DFT results

According to HSE12s, Ti3Pd5 (space group P4/mmm) (+1.6% biaxial strain in the (110) plane) (remark: doubtful: the k-mesh, or the interpolation on it, may be too coarse) has a mean density of states in a window of roughly ±0.2 eV centred on EF of 0.442 states/eV per atom.
According to vdW-DF-C09, Pd3B2 (space group R-3c) has an atomic volume of 11.8 Å³/atom.